Task: estimate the r2SCAN+rVV10 result for Mo₂W₆Nb₃ (C2/m) (in the unit cell of V₃W₆Mo₂).
Answer: density of states within about 0.4 eV of the Fermi level 0.406 states/eV per atom

Q: What does r2SCAN+rVV10 give for Pt4S5Te3 (Pm) (+4.5% shear strain between [100] and [010])?
A: The density of states within about 0.4 eV of the Fermi level is 0.246 states/eV per atom.

Q: What does r2SCAN give for HfZr3Pb2As2 (P3m1)?
A: The density of states within about 0.4 eV of the Fermi level is 0.659 states/eV per atom.

Q: What does PBEsol give for WScMg₂O₆ (R3) (25% unlike-species pairs, R3 ordering)?
A: The density of states within about 0.4 eV of the Fermi level is 0.606 states/eV per atom and the energy relative to the R3 order with 100% unlike pairs is -0.988 meV/atom.